cubic diamond (carbon), defect pair of a substitutional magnesium impurity and the hydrogen interstitial, spin state with total moment 2 μB for defect charge +1 and 1 μB for defect charge 0; r²SCAN (remark: such values missed their lab check); relaxation energy (charge +1, from the geometry of charge 0): 0.15 eV; Huang Rhys factor (charge +1, from the geometry of charge 0): 2.5; effective phonon energy (charge +1, along the +1/0 configuration coordinate): 62 meV; effective phonon energy (charge 0, along the +1/0 configuration coordinate): 63 meV; emission width at 0 K (hole capture at charge 0): 0.21 eV
monoclinic ZrO2 in P21/c, Cl on O's site, on the O site with 3 Zr neighbours at a mean 2.09 Å, net spin 0 μB at charge +3 and 1 μB at charge +2, in a metastable form at charge +2; DD-r2SCAN (remark: it has rearranged away from the named sites; the same atoms are lower as another defect; one charge is never the lowest (negative U); such values missed their lab check); relaxation energy (charge +2, from the geometry of charge +3): 3.70 eV
wurtzite zinc(II) oxide, antimony-on-zinc substitution, spin state with total moment 0 μB for defect charge +3 and 1 μB for defect charge +2, metastable form of the defect at charge +3; r²SCAN (remark: one charge is never the lowest (negative U); from an extrapolated curve; such values missed their lab check); relaxation energy (charge +2, from the geometry of charge +3): 0.65 eV; Huang Rhys factor (charge +2, from the geometry of charge +3): 14
4H-silicon carbide, defect pair of a beryllium-on-silicon substitution and a magnesium-on-silicon substitution, hh configuration (hexagonal Si site + hexagonal Si site), total magnetic moment 1 μB for q = -1 and 0 μB for q = -2, metastable configuration for q = -2; HSE06 (remark: the spin is unsure; such values missed their lab check); relaxation energy (charge -1, from the geometry of charge -2): 0.35 eV; Huang Rhys factor (charge -1, from the geometry of charge -2): 5.2; effective phonon energy (charge -1, along the -1/-2 configuration coordinate): 57 meV; relaxation energy (charge -2, from the geometry of charge -1): 0.41 eV; Huang Rhys factor (charge -2, from the geometry of charge -1): 5.8; effective phonon energy (charge -2, along the -1/-2 configuration coordinate): 64 meV